CaCd2Sb2 (P-3m1) (temperature: 600, bands: hse06, carriers: holes, doping: 19) was studied in strained cells' levels (r²SCAN, without spin-orbit coupling), where its deformation potential E_def of the valence band equals 2.2 eV.
CoBO3 (Pbca) was studied in r2SCAN meta-GGA, where its total magnetic moment per atom equals 0.00 μ_B/atom.
Within r²SCAN+U, MnNb2O6 (P4_2/mnm) is found to have a total magnetic moment per atom of 0.00 μ_B/atom.
Within r²SCAN+rVV10, MgSb3Te2 (P-3m1) is found to have a total magnetic moment per atom of 0.00 μ_B/atom.